Simulation summary

At the r2SCAN level, Hf₃Mo₃GeAs₂ (#189) shows a theoretical density of 11.42 g cm⁻³, an energy above the convex hull of competing phases of 38 meV/atom, an energy of cohesion of 5.74 eV/atom and a density of states at the Fermi level of 0.57 per eV per atom.
At the PBEsol level, AcPt₂Be₂C (#139) shows a theoretical density of 11.90 g cm⁻³ and a density of states at the Fermi level of 0.36 per eV per atom.
According to r2SCAN, rhombohedral perovskite LaAlO₃ has a theoretical density of 6.51 g cm⁻³, an energy above the convex hull of competing phases of -70 meV/atom and an energy of cohesion of 6.83 eV/atom. Experiment gives LaAlO3 (R-3c) a density of 6.51 g/cm³ (rhombohedral perovskite).
At the r²SCAN+rVV10 level, KSbTe₂ (#194) shows a theoretical density of 4.91 g cm⁻³, an energy above the convex hull of competing phases of 7 meV/atom and an energy of cohesion of 2.79 eV/atom.